PbSc₂NpO₈ (Cmmm); r2SCAN; net magnetic moment: 0.0 μB per atom
CeEuCo4Si4 (P4/mmm); r2SCAN; net magnetic moment: 0.6 μB per atom